Within HSE, hexagonal Ca2(NO3)(OH)3 (space group P-62m) is found to have a calculated band gap of 4.72 eV.
Within r2SCAN+rVV10, tetragonal AgAlSiTe4 (space group I-4) is found to have a calculated band gap of 1.38 eV.
tetragonal double perovskite Ba2HoTaO6 was studied in GW (G0W0 from r2SCAN) (remark: 4f levels left out), where its calculated band gap equals 5.60 eV.
monoclinic LiAuAs2I8 (space group P2) was studied in HSE, where its calculated band gap equals 2.47 eV.
beta-Li2ZrCl6 (space group C2/m) was studied in HSE, where its calculated band gap equals 4.77 eV.
hexagonal NaGeAs (space group P63mc) was studied in r2SCAN+rVV10, where its calculated band gap equals 0.51 eV.
rhombohedral InAlTeO6 (space group R3) was studied in HSE, where its calculated band gap equals 3.87 eV.
monoclinic YTiNbO6 (space group Cm) was studied in r²SCAN, where its calculated band gap equals 3.94 eV.
Within r2SCAN+rVV10, monoclinic Te3O5F2 (space group P21) is found to have a calculated band gap of 3.59 eV.
Within r2SCAN+rVV10, RuGaAl (space group P4/nmm) is found to have a calculated band gap of 0.00 eV.
Within GW (G0W0 from r2SCAN), rhombohedral NaAsP2Se3S3 (space group R3) (start: r²SCAN) is found to have a calculated band gap of 2.50 eV.
Within DD-RSH-CAM with spin-orbit coupling, tetragonal Ag2SiP2 (space group I-42d) is found to have a calculated band gap of 0.62 eV.
Within r2SCAN+rVV10, HgTi2Si2N5 (space group P-6m2) is found to have a calculated band gap of 0.00 eV.
chalcopyrite CuGaS2 (space group I-42d) was studied in an optimally tuned hybrid with spin-orbit coupling, where its calculated band gap equals 2.34 eV. In the lab, it shows a band gap of 2.38 eV (chalcopyrite, 298 K).
tetragonal Sn2Ta2O7 (space group I41md) was studied in HSE, where its calculated band gap equals 2.58 eV.
hexagonal KBaP (space group P-62m) was studied in HSE, where its calculated band gap equals 1.31 eV.
Within DD-r2SCANH with spin-orbit coupling, rhombohedral ordered PbBr0.5Cl1.5 (space group R3m) is found to have a calculated band gap of 4.03 eV.
rhombohedral TlAsSe2 (space group R-3m) was studied in HSE, where its calculated band gap equals 0.43 eV.
rhombohedral CuI (space group R-3m) was studied in HSE, where its calculated band gap equals 2.91 eV. Experiment gives CuI (zincblende, F-43m) a band gap of 3.12 eV (direct, T up to about 10 K).
monoclinic LiAlF4 (space group C2/m) was studied in r²SCAN, where its calculated band gap equals 7.98 eV.
tetragonal Cu2FeGaTe4 (space group I-4) was studied in r2SCAN+rVV10, where its calculated band gap equals 0.06 eV.
trigonal Pb3SnSe3I2 (space group P3m1) was studied in r2SCAN+rVV10, where its calculated band gap equals 0.89 eV.
hexagonal KAs4O6I (space group P6/mmm) was studied in HSE, where its calculated band gap equals 3.57 eV.
tetragonal Na2LiAlF6 (space group I41/acd) was studied in PBE0, where its calculated band gap equals 9.80 eV.